First-principles data

Calculations on trinickel carbide (P6_322) with vdW-DF-cx yield a density of states within about 0.2 eV of the Fermi level of 0.667 states/eV per atom.

With DFT-PBEsol, we obtain for NaScTi2O6 (R3) (remark: without LO-TO splitting) a highest zone-center phonon frequency of 794 cm⁻¹.

With SOGGA, we obtain for Ce2Cu2O2TeS (Imma) a formation energy of -1.83 eV per atom.

With rev-vdW-DF2, we obtain for WSSe (P3m1) (+1.5% biaxial strain in the (0001) plane, other dimensions held) a hole mass (harmonic mean over directions) of 0.878 m_e, an energy relative to the unstrained cell of 6.635 meV/atom and a mean in-plane stress, positive in tension of 3.710 GPa.

With HSE06+D3, we obtain for 1T-hafnium(IV) selenide (P-3m1) (uniaxial [0001] strain of +3%) a mean electron effective mass of 0.46 electron masses.

With DFT-PBEsol, we obtain for Ca2IrGaO6 (C2/m) a volume of 11.2 Å³ per atom.

Calculations on MnCoN2 (I-42d) with SCAN+rVV10 yield a density of states within about 0.2 eV of the Fermi level of 0.644 states/eV per atom.

With DFT-PBEsol, we obtain for hexagonal zinc telluride (P6_3mc) (biaxially strained by -1.5% in the (11-20) plane) a mean electron effective mass of 0.12 electron masses. In experiments on unstrained ZnTe (cubic, F-43m), the electron mass is 0.122 m_e.

Calculations on Sc2Hf3N4 (P-3m1) with DFT-HSE06 yield a volume of 12.7 Å³ per atom.

With DFT-r2SCAN, we obtain for MnCr2Co3 (C2/m) a density of 8.930 g/cm³, a mean distance to the nearest neighbour of 2.414 Å, a lattice constant a of 7.837 Å, a lattice constant b of 3.435 Å, a lattice constant c of 4.922 Å and a β of the conventional cell of 109.5 °.

With PET-OMat-S+D3(BJ) (machine-learned potential), we obtain for In3Al2P3As2 (R3m) a volume of 24.4 Å³ per atom.

Calculations on ordered WSe1.5Te0.5 (P3m1) with rev-vdW-DF2 yield a volume of 21.7 Å³ per atom.

Calculations on C6H14AgN4O12 (P-1) (biaxially strained by +1% in the (001) plane) with r2SCAN+D3(BJ) yield a longest distance from Ag to its first shell of neighbours of 2.186 Å and a strain normal to the (001) plane of -0.773 %.

With DFT-PBEsol, we obtain for Cr3FeCo4 (P21/m) a formation energy of -0.02 eV per atom.

Calculations on Pb2MgSnS4 (R-3m) with TM (remark: doubtful: it includes the strain energy of another functional's geometry) yield a formation energy of -0.77 eV per atom.

With optPBE-vdW, we obtain for Ba2Mn2Rh2As3P (C2) a density of states within about 0.2 eV of the Fermi level of 0.589 states/eV per atom.

With PBEsol+DMFT, we obtain for Ba4NiAgO8 (Cmmm) (uniaxial [100] strain of -2%) a theoretical band gap of 0.00 eV.

Calculations on BaCo2Ge (P6_3/mmc) with DFT-r2SCAN yield a net magnetic moment of 0.83 μB per atom.

With optB88-vdW, we obtain for γ-tellurium(IV) oxide a hole mass (harmonic mean over directions) of 4.085 m_e.

Calculations on Ag2HgGeSOTe2 (P1) (biaxially strained by +0.5% in the (001) plane) with DFT-PBEsol yield a longest distance from Ag to its first shell of neighbours of 2.978 Å and a strain normal to the (001) plane of -0.739 %.

Calculations on AlB2 (P6/mmm) (+2% uniaxial strain along [11-20]) with optB86b-vdW yield a volume of 8.7 Å³ per atom.

With DFT-HSE06, we obtain for lead monosulfide (P6_3mc) a theoretical band gap of 0.87 eV. Experimentally, PbS (NaCl type, Fm-3m) has a band gap of 0.42 eV (300 K, direct).

With DFT-r2SCAN, we obtain for In4Ga3P6Sb (R3m) a formation energy of -0.35 eV per atom.

Calculations on Ge3Si2C (P3m1) (biaxially strained by +1% in the (10-10) plane) with DFT-r2SCAN yield a volume of 18.5 Å³ per atom.